Simulation summary

crystal	symmetry	functional	result
Cs2ZrO2F2	I4/mmm, #139	r2SCAN+rVV10	density ρ 5.34 g/cc; E_compound − E_competing phases 52 meV per atom; atomisation energy per atom 5.39 eV per atom
Na2Sm3O(BO3)3	Cm	DFT (r2SCAN)	density ρ 4.91 g/cc; E_compound − E_competing phases 56 meV per atom
KCu2S2	Pnma, #62	r2SCAN+rVV10	density ρ 4.27 g/cc; E_compound − E_competing phases 33 meV per atom; atomisation energy per atom 3.74 eV per atom; total DOS at the Fermi energy 0.59 per eV per atom
CoNi4Ga6	P4/mmm, #123	DFT (r2SCAN)	density ρ 8.49 g/cc; E_compound − E_competing phases 81 meV per atom; atomisation energy per atom 3.98 eV per atom; total DOS at the Fermi energy 0.52 per eV per atom
Cu2MoSe4	I-42m	DFT (r2SCAN)	density ρ 5.23 g/cc; E_compound − E_competing phases 1 meV per atom; atomisation energy per atom 3.79 eV per atom
TiIrBi	F-43m, #216	r2SCAN+D4	density ρ 12.22 g/cc; E_compound − E_competing phases 80 meV per atom
LiMnSb	P4/nmm, #129	r2SCAN+rVV10	density ρ 4.94 g/cc; E_compound − E_competing phases -63 meV per atom; atomisation energy per atom 3.12 eV per atom
Li5Au5Zn6Al4	I4, #79	DFT (r2SCAN)	density ρ 8.63 g/cc; E_compound − E_competing phases 2 meV per atom; atomisation energy per atom 2.83 eV per atom; total DOS at the Fermi energy 0.20 per eV per atom
NpB2C	R-3m, #166	DFT (r2SCAN)	density ρ 9.88 g/cc; E_compound − E_competing phases -18 meV per atom; atomisation energy per atom 6.60 eV per atom; total DOS at the Fermi energy 0.33 per eV per atom
Ca2AlVO6	R-3, #148	DFT (r2SCAN)	density ρ 4.11 g/cc; E_compound − E_competing phases 50 meV per atom; atomisation energy per atom 6.06 eV per atom
ScHfI6	R3, #146	r2SCAN+rVV10	density ρ 5.49 g/cc; E_compound − E_competing phases 57 meV per atom; atomisation energy per atom 3.60 eV per atom; total DOS at the Fermi energy 0.69 per eV per atom
AlGeVO6	C2, #5	DFT (r2SCAN)	density ρ 2.53 g/cc; atomisation energy per atom 5.68 eV per atom
Mg2W3O8	P63mc	DFT (r2SCAN)	density ρ 8.42 g/cc; atomisation energy per atom 6.28 eV per atom
La3ONS2	C2/m, #12	DFT (r2SCAN)	density ρ 5.24 g/cc; E_compound − E_competing phases 4 meV per atom; atomisation energy per atom 6.27 eV per atom
RbHgF3	P63/mmc, #194	DFT (r2SCAN)	density ρ 5.43 g/cc; atomisation energy per atom 2.91 eV per atom
TeCl3F3	R3m, #160	r2SCAN+D4	density ρ 2.80 g/cc